DFT results

Compound, System, Functional, Remark, Result
"hydroxyl-terminated monoclinic HfO₂ (1̄11) (terminal OH: 2.3 nm⁻², bridging OH: 2.3 nm⁻², H₂O: 2.3 nm⁻²)", "Cl atom (bonded to Hf of the surface; accepting an H bond from O; Cl-surface Hf 2.56 Å) of reacted Si2Cl6 (split into Cl4Si2 (on O) and 2 × Cl (on Hf)), surface coverage 0.76 nm⁻²", HSE06 ΔSCF on r2SCAN+rVV10 geometries, not checked against measurements; other products may be lower, chemical shift ΔE_b of the chlorine 2p3/2 binding energy relative to chlorine bonded to silicon in Si₂Cl₆ vapour -3.85 eV
"Si(100)-(2×1), with one H on each dimer atom", "Cl atom (bonded to Mo; Cl-Mo 2.27 Å) of intact adsorbed MoOCl4, coverage 0.85 per nm²", PBEsol ΔSCF on r2SCAN+rVV10 geometries, "not checked against measurements; partly dissociated, with a bond stretched by over 18%; at best metastable, as a reacted form is lower; a bond of the surface opens", chemical shift ΔE_b of the chlorine 2p3/2 binding energy relative to chlorine bonded to molybdenum in MoOCl₄ vapour -2.74 eV